Compound	Symmetry	Theory	Remark	Enthalpy of mixing ΔH_mix from the F-43m end members NbNi4Al and TaNi4Al [meV/atom]
Ta3NbNi16Al4	P-43m, #215	BEEF-vdW	doubtful: it includes the strain energy of another functional's geometry	-0.343